Calculated properties

Ti₂Pt in I4/mmm
functional: r²SCAN+SOC
formation enthalpy: -0.76 eV/atom

CsBrF₆ in R3̄m, +1.5% biaxial strain in the (11-20) plane
functional: r²SCAN+D4
energy difference ΔE with respect to the unstrained lattice: 0.626 meV/atom
average in-plane stress (tensile positive): 0.350 GPa

TaW3Mo4 in Pmm2
functional: hybrid DFT (HSE06)
formation enthalpy: 0.10 eV/atom

YTeH in P6₃/mmc
functional: DFT (r2SCAN)
formation enthalpy: -1.31 eV/atom

L10 NiFe in P4/mmm, +1.5% uniaxial strain along [100]
functional: DFT (r2SCAN)
wavenumber of the lowest-lying optical phonon at the Brillouin zone centre (negative if imaginary): 211.9 cm-1

IrCu2 in P-3m1
functional: HISS
wavenumber of the lowest-lying optical phonon at the Brillouin zone centre (negative if imaginary): 89.81 cm-1

SrSiN2 in I-42d
functional: PET-MAD-S 1.6 (machine-learned potential)
VRH shear modulus G: 72.55 GPa
Hill-averaged Young's modulus: 185.8 GPa
stiffness matrix element C11: 312.0 GPa
stiffness matrix element C12: 64.31 GPa
stiffness matrix element C13: 106.6 GPa
stiffness matrix element C33: 149.5 GPa

Zr₂PbGeS₆Se₂ in Cm, at 1.5 GPa
functional: LAK
computed energy band gap: 0.70 eV